Formula; Symmetry; Method; Result
WMnP; P21/m; r²SCAN; "mean Bader effective charge QB of W 0.79 e; mean Bader effective charge QB of Mn 0.43 e; mean Bader effective charge QB of P -1.22 e"
intermetallic BaEuCd₄; P6/mmm; r²SCAN; "mean Bader effective charge QB of Ba 1.23 e; mean Bader effective charge QB of Eu 1.19 e; mean Bader effective charge QB of Cd -0.60 e"
praseodymium titanium antimonide Pr₃TiSb₅; P6₃/mcm; r²SCAN+rVV10; "mean Bader effective charge QB of Pr 1.49 e; mean Bader effective charge QB of Ti 1.24 e; mean Bader effective charge QB of Sb -1.14 e"
Cs3TeF; Pm-3m; r²SCAN+rVV10; "mean Bader effective charge QB of Cs 0.79 e; mean Bader effective charge QB of Te -1.47 e; mean Bader effective charge QB of F -0.89 e"
LaPt2Zn4; P42/mnm; r²SCAN; "mean Bader effective charge QB of La 1.63 e; mean Bader effective charge QB of Pt -1.35 e; mean Bader effective charge QB of Zn 0.27 e"
β-BiB3O6; P21/c; r²SCAN; "mean Bader effective charge QB of Bi 2.09 e; mean Bader effective charge QB of B 2.44 e; mean Bader effective charge QB of O -1.57 e"
lanthanum uranium sulfide La₂US₅; Pnma; r²SCAN; "mean Bader effective charge QB of La 1.93 e; mean Bader effective charge QB of U 2.14 e; mean Bader effective charge QB of S -1.20 e"
Ca₂MgAl₂Si₃O₁₂; P1̄; r²SCAN; "mean Bader effective charge QB of Ca 1.63 e; mean Bader effective charge QB of Mg 1.77 e; mean Bader effective charge QB of Al 2.58 e; mean Bader effective charge QB of Si 3.32 e; mean Bader effective charge QB of O -1.68 e"
magnesium cadmium zinc oxide Mg₁₄CdZnO₁₆; P4/mmm; r²SCAN; "mean Bader effective charge QB of Mg 1.75 e; mean Bader effective charge QB of Cd 1.22 e; mean Bader effective charge QB of Zn 1.30 e; mean Bader effective charge QB of O -1.68 e"
intermetallic Hf₂CuGa₃; R3̄m; r²SCAN; "mean Bader effective charge QB of Hf 1.14 e; mean Bader effective charge QB of Cu -0.62 e; mean Bader effective charge QB of Ga -0.55 e"
tungsten iron phosphide WFeP₈; P3̄1c; r²SCAN; "mean Bader effective charge QB of W 0.97 e; mean Bader effective charge QB of Fe 0.35 e; mean Bader effective charge QB of P -0.16 e"
intermetallic Mn₂PdAu₉; P4/mmm; r²SCAN; "mean Bader effective charge QB of Mn 1.10 e; mean Bader effective charge QB of Pd 0.04 e; mean Bader effective charge QB of Au -0.25 e"
lithium manganese iodide Li₅MnI₈; Cmmm; r²SCAN+U+rVV10; "mean Bader effective charge QB of Li 0.91 e; mean Bader effective charge QB of Mn 1.22 e; mean Bader effective charge QB of I -0.72 e"
ordered Ba₀.₅Sr₀.₅Si₂; Pnma; r²SCAN; "mean Bader effective charge QB of Ba 1.32 e; mean Bader effective charge QB of Sr 1.46 e; mean Bader effective charge QB of Si -0.69 e"
barium ruthenium iridium oxide Ba₂RuIr₃O₁₂; Cm; r²SCAN; "mean Bader effective charge QB of Ba 1.68 e; mean Bader effective charge QB of Ru 2.18 e; mean Bader effective charge QB of Ir 2.10 e; mean Bader effective charge QB of O -0.99 e"
calcium tin sulfide Ca₃Sn₂S₇; P6₃; r²SCAN+rVV10; "mean Bader effective charge QB of Ca 1.55 e; mean Bader effective charge QB of Sn 1.66 e; mean Bader effective charge QB of S -1.14 e"
LaPdGeSi; Cmcm; r²SCAN; "mean Bader effective charge QB of La 1.54 e; mean Bader effective charge QB of Pd -1.13 e; mean Bader effective charge QB of Ge -0.72 e; mean Bader effective charge QB of Si 0.30 e"
YbYSe3; Cmcm; r²SCAN+rVV10; "mean Bader effective charge QB of Yb 1.74 e; mean Bader effective charge QB of Y 1.97 e; mean Bader effective charge QB of Se -1.23 e"
intermetallic Zr₉Mo₄Ir; P6₃/mmc; r²SCAN; "mean Bader effective charge QB of Zr 0.88 e; mean Bader effective charge QB of Mo -1.31 e; mean Bader effective charge QB of Ir -2.72 e"
lanthanum nickel rhodium silicide LaNiRhSi₂; P4/nmm; r²SCAN; "mean Bader effective charge QB of La 1.54 e; mean Bader effective charge QB of Ni -0.76 e; mean Bader effective charge QB of Rh -0.93 e; mean Bader effective charge QB of Si 0.07 e"
C₅H₆N₂O₃; P2₁/c; r²SCAN+rVV10; "mean Bader effective charge QB of C 0.59 e; mean Bader effective charge QB of H 0.37 e; mean Bader effective charge QB of O -1.23 e; mean Bader effective charge QB of N -0.73 e"
alluaudite-type Na₃In₂(PO₄)₃; -; r²SCAN; "mean Bader effective charge QB of Na 0.90 e; mean Bader effective charge QB of In 2.09 e; mean Bader effective charge QB of P 3.87 e; mean Bader effective charge QB of O -1.54 e"
BaCuP; P213; r²SCAN; "mean Bader effective charge QB of Ba 1.25 e; mean Bader effective charge QB of Cu 0.01 e; mean Bader effective charge QB of P -1.27 e"
lithium cerium nitride LiCe₂N₃; Immm; r²SCAN; "mean Bader effective charge QB of Li 0.89 e; mean Bader effective charge QB of Ce 2.01 e; mean Bader effective charge QB of N -1.63 e"
CoTa4S8; P63/mmc; r²SCAN; "mean Bader effective charge QB of Co 0.87 e; mean Bader effective charge QB of Ta 1.75 e; mean Bader effective charge QB of S -0.98 e"
intermetallic YNiAl₃; Pnma; r²SCAN; "mean Bader effective charge QB of Y 1.49 e; mean Bader effective charge QB of Ni -3.66 e; mean Bader effective charge QB of Al 0.72 e"
intermetallic RaTl₃; P6₃/mmc; r²SCAN; "mean Bader effective charge QB of Ra 1.27 e; mean Bader effective charge QB of Tl -0.42 e"
barium calcium palladium arsenide BaCaPd₂As₂; P3̄m1; r²SCAN; "mean Bader effective charge QB of Ba 1.31 e; mean Bader effective charge QB of Ca 1.46 e; mean Bader effective charge QB of Pd -0.58 e; mean Bader effective charge QB of As -0.81 e"
YNi4Ag; F-43m; r²SCAN; "mean Bader effective charge QB of Y 1.66 e; mean Bader effective charge QB of Ni -0.34 e; mean Bader effective charge QB of Ag -0.28 e"
ordered Hf₀.₅Ti₁.₅Rh; P4mm; r²SCAN; "mean Bader effective charge QB of Hf 0.54 e; mean Bader effective charge QB of Ti 0.93 e; mean Bader effective charge QB of Rh -1.60 e"
calcium palladium phosphide CaPd₂P₂; P4/mmm; r²SCAN; "mean Bader effective charge QB of Ca 1.45 e; mean Bader effective charge QB of Pd -0.22 e; mean Bader effective charge QB of P -0.51 e"
strontium yttrium tantalate; I4/m; r²SCAN; "mean Bader effective charge QB of Sr 1.63 e; mean Bader effective charge QB of Y 2.21 e; mean Bader effective charge QB of Ta 3.01 e; mean Bader effective charge QB of O -1.41 e"